First-principles data

When the band of the O-H stretch of weakly hydrogen-bonded OH bonded to Ga and In (one mode per cell) at the reacting site after the step O-Si(SiCl3)Cl2* + H2O → O-Si(SiCl3)Cl(OH)* + HCl (earlier: Si2Cl6 binds at O-H and loses Cl as HCl; SiCl3 = trichlorosilyl) on a-InGaZnO4 with 6.9 surface OH sites per nm² (1.2 nm² cell) is calculated with GGA-PBEsol (remark: one small patch, and a learned potential made the glass; another conformer than in r2SCAN+rVV10; the product may have lower forms), the mean length of the stretching bonds is 0.985 Å. When a substitutional lanthanum impurity at the hafnium site (La_Hf) in ordered Hf0.5Zr0.5O2 (space group Pc) (net spin 1 μB at charge 0 and 0 μB at charge -1) is calculated with HISS (remark: the same atoms are lower as another defect; this method missed its lab check), the transition level above valence band (0/-1) is 1.17 eV and the transition level below conduction band (0/-1) is 5.33 eV. When the third transition state in the aqueous cleavage of the Si-P bond of SiH2(OH)-PH2 (a cluster model of phosphorus-doped silicon) by OH⁻ with N(CH3)4⁺ (3 further explicit waters, etchant at 1 mol/L, its parts already together, associative path; at this point: H transfer) is calculated with ωB97M-V/SMD//B3LYP-D4, the intrinsic atomic orbital charge on the central Si is 1.35 e and the intrinsic atomic orbital charge on the leaving P is -0.44 e. When a Cl atom (in Cl3Nb; bonded to Nb; accepting an H bond from O; Cl-Nb 2.34 Å; one of 2 alike) of the adsorbed product of the step O-H* + O-NbCl4* → (O)2NbCl3* + HCl (earlier: NbCl5 binds at O-H and loses Cl as HCl) on amorphous SiO2 with 4.1 OH per nm² (coverage 0.69 per nm²) is calculated with PBEsol ΔSCF on r²SCAN+rVV10 geometries (remark: not checked against measurements; one small patch, and a learned potential made the glass; the surface is metastable, as it has a lower form; the product may have lower forms), the core-level Cl 2p3/2 binding-energy shift (relative to Cl bonded to Nb in gaseous NbCl5, a mean over 5 such atoms) is -0.57 eV. When argon in an interstitial position (Ar_i) in orthorhombic ordered Mg0.5Zn0.5O (space group Pmc2_1) (an ordered alloy) is calculated with DD-RSH-CAM (remark: the carriers may be the host's own; a lower state may be missing; the guest may have taken a host atom's site; the host's gap may be too wide; this method missed its lab check), the transition level above valence band (+2/0) is 2.67 eV and the transition level below conduction band (+2/0) is 3.06 eV. When N diffusion into the stepped Rh(211) surface (the most weakly bound atom of an adsorbed layer of 9.9 N atoms/nm² (7 per cell), with the others left on the surface, from its most stable site on the surface to that up to 2.15 Å deep) is calculated with r²SCAN+rVV10 on rescaled rev-vdW-DF2 geometries (remark: not checked against measurements; the slab may have a lower magnetic state; metastable, as a structure with two adatoms bonded lies lower; a whole plane shifted sideways, so it may depend on the slab's size), the overall barrier (without zero-point energy) is 0.90 eV. We ran optB88-vdW//rev-vdW-DF2 on the CH3C(CH)NH2 adsorbate on the Co/Si-terminated CoSi2(110) facet (remark: the same calculation in rev-vdW-DF2 missed its lab check) and found that its formation energy (against CH4(g), NH3(g) and H2(g)) is 2.00 eV. When the gas-phase dissociation BMe3(OMe2) → BMe3 + Me2O is calculated with CCSD(T)//ωB97X-D3(BJ) (remark: not checked against measurements), the bond dissociation energy at 0 K is 0.23 eV. We ran r²SCAN+rVV10 on the etch reaction CrF3(s) + 3 HCl(g) → CrCl3(g) + 3 HF(g) of CrF3 bulk phase (space group R-3c) and found that its overall reaction energy per atom removed is 3.43 eV. When the reaction Co(CH2CHCH2)(CO)3* → Co(CH2CHCH2)(CO)2* + CO* on Co/Si-terminated CoSi(100) precovered with 2.6 CH2CHCH2 per nm² (1.56 nm² cell) is calculated with optB88-vdW//rev-vdW-DF2 (remark: the same calculation in rev-vdW-DF2 missed its lab check on clean surfaces' barriers; the barrier may be too high, as the path starts above the reactants' lowest state; the clean surface's value is doubtful), the energy of the transition state less that on the clean surface, both relative to the gas is 1.01 eV. We ran TASK on r²SCAN geometries on MgZnO2 (Pmc21) with In replacing 6.25% of the Mg atoms, i.e. 1.3×10²¹ In atoms per cm³ (ordered alloy, periodic array of neutral dopants, at the undoped r2SCAN lattice, no spin-orbit coupling) (remark: not checked against measurements) and found that its number of free electrons per dopant is 1. We ran r²SCAN on a Zn atom (bonded to 4 O; 3.91 Å from the defect) at an O vacancy holding one H (charge +1; as H on metal; the missing O was bonded to 4 Zn; nearest metals Zn at 1.8 Å, Zn at 1.9 Å, Zn at 2.6 Å, Zn at 2.7 Å and Zn at 3.1 Å) in a-GaZnO (Ga:Zn = 1:5) (remark: not checked against measurements; a learned potential made the glass; without the cell's charged background, about 0.2 eV higher per unit of positive charge; with the core hole its sign may differ) and found that its initial-state Zn 1s binding-energy shift (relative to its element's mean in the defect-free film) is 0.26 eV and its initial-state Zn 1s binding-energy shift (relative to the same atom without the defect) is -0.10 eV. When the SiH3N(CH3)2* → SiH2N(CH3)2* + H* elementary reaction on Si-terminated MnP-type RhSi ((011) facet, axes b < a < c) with an F precoverage of 10.1 per nm² (1.58 nm² cell) is calculated with RPBE//rev-vdW-DF2 (remark: the layer has a lower arrangement that the search missed; the surface itself rearranges; counts from the reactant's rearranged layer; may include a further rebuilding of the surface; it binds differently on the clean surface), the energy of the transition state less that on the clean surface, both relative to the gas is 0.90 eV. When a self-supporting film (orientation (11-20), thickness 0.85 nm) of hexagonal Al3Ir (space group P6_3/mmc) (4 atomic layers, 300 K, current along [0001]) is calculated with RPBE on rescaled r²SCAN geometries (remark: not checked against measurements), the ballistic conductance per width is 3.13 G₀/nm, the ballistic conductance per cross-sectional area is 0.281 ×10¹⁵ S/m², the ratio to the bulk's ballistic conductance per area is 0.745 and the ratio to the bulk's conductivity (at the same constant relaxation time) is 0.535. When an O atom (bonded to 2 In and 1 Ga; 3.32 Å from the defect) at an O vacancy (charge 0; the missing O was bonded to 1 In and 2 Zn; nearest metals Zn at 1.7 Å, Zn at 1.8 Å, In at 1.8 Å, In at 3.2 Å and Ga at 3.5 Å) in amorphous In-Ga-Zn-O (In:Ga:Zn = 3:1:2) is calculated with LAK on r²SCAN geometries (remark: such values missed their lab check; a learned potential made the glass), the quadrupole coupling C_Q of ¹⁷O is 4.33 MHz. When the product-side complex along the gas-phase abstraction path from Nb(CH3O)5 + NH2 to Nb(CH3O)4(HCHO) + NH3 (doublet) is calculated with r²SCAN-D4//ωB97X-D3(BJ) (remark: not checked against measurements), the enthalpy at 298 K relative to the separated reactants is -127.6 kJ/mol.